Computed values

* Cd4BeTe5 (Imm2): r2SCAN with spin-orbit coupling bandgap computed using r2SCAN with SOC 1.22 eV